First-principles data

alpha-quartz GeO$_{2}$, F$_{\mathrm{O}}$–V$_{\mathrm{Ge}}$ center, charge 0, spin 1/2, about C1 symmetry, nucleus: Ge with 4 O at 1.73 to 1.74 Å, 4.39 Å from the atom with the most spin by PBEsol on HSE06 geometries → germanium-73 quadrupole coupling constant (QCC) 6.21 MHz, integrated spin magnetization in the atom's Voronoi volume 0.000 electrons
cubic diamond (C), Ge$_{\mathrm{C}}$–V$_{\mathrm{C}}$ center, charge 0, spin 1, about D3d symmetry, nucleus: Ge with 6 C at 2.02 to 2.03 Å, part of the defect, 2.02 Å from the atom with the most spin by hybrid DFT (HSE06) → germanium-73 quadrupole coupling constant (QCC) -14.2 MHz, EFG asymmetry (V$_{xx}$ − V$_{yy}$)/V$_{zz}$ 0.00, integrated spin magnetization in the atom's Voronoi volume -0.023 electrons, integrated s spin density inside the atomic PAW sphere -0.034 electrons, atomic p spin population ρ$_{p}$ (PAW sphere) -0.086 electrons, d contribution to the site's PAW-sphere spin magnetisation 0.104 electrons